{"formula": "Mg3In2Ge3N8", "sg": "P-4, No. 81", "case": "Na incorporated on the Mg sublattice (site 1 of 2), 1 in 6", "xc": "r2SCAN", "energy of substitution [eV]": 3.10}
{"formula": "HfZr2CN2", "sg": "I4/mmm, No. 139", "case": "O incorporated on the C sublattice, 1 in 5", "xc": "MACE-MPA-0 (machine-learned potential)", "energy of substitution [eV]": -2.97}